Computed values

Crystal  Space group  System  Method  Remark  Result
(010) NbW4Mo surface  Cmm2  13.4 Å thick  HSE06  -  calculated band gap 0.00 eV
Hf6CrPb2  P-62m  -  PBEsol  -  density of states within about 0.4 eV of the Fermi energy 0.841 states/eV per atom
CaNi4Au8  C2/m  neutral Au self-interstitial, cell size N_atoms = 26  r2SCAN  doubtful: a label or description may not fit the structure that was computed  density of states within about 0.4 eV of the Fermi energy 0.650 states/eV per atom
Sr6RhGa2  P31m  Ga-site In, substitution level 1/6  HSE06  -  energy of substitution -0.30 eV
Ta4Au  -  (001) slab, t_film ≈ 11 Å, surface ∥ parent {110}_cubic, outermost Ta → Mo  mBEEF  -  work function φ 4.42 eV
Ti4CuSi4  C2/m  neutral Ti vacancy defect (7-fold site), cell size N_atoms = 27  PBEsol  -  density of states within about 0.4 eV of the Fermi energy 0.554 states/eV per atom
(10-10) ZrCu2Sn surface  P63/mmc  7.4 Å thick  PBEsol  -  density of states within about 0.2 eV of the Fermi energy 0.471 states/eV per atom
half-Heusler LiAlSi  -  Si-site Sb, substitution level 1/16  PBEsol  -  energy of substitution 0.28 eV
WMoS2Te2  Pm  neutral S-on-Te antisite (site 4 of 4), cell size N_atoms = 24  HSE06  -  calculated widest band gap in the vicinity of the Fermi level 1.021 eV; calculated E_LUMO − E_HOMO 1.021 eV
NbNi5  F-43m  Mo substituting for Nb, 1 in 4  r2SCAN  -  density of states within about 0.4 eV of the Fermi energy 0.849 states/eV per atom
Pt3Ag  P-6m2  -  HSE06  -  density of states within about 0.4 eV of the Fermi energy 0.700 states/eV per atom
kesterite Cu2ZnSnSe4  -  Sn-site Re, substitution level 1/5  r2SCAN  -  unit-cell parameter a 5.672 Å; length of lattice vector c 11.34 Å; doped-site bond distance d_avg, averaged over the 4 nearest neighbours 2.394 Å; change in average atomic volume -1.284 %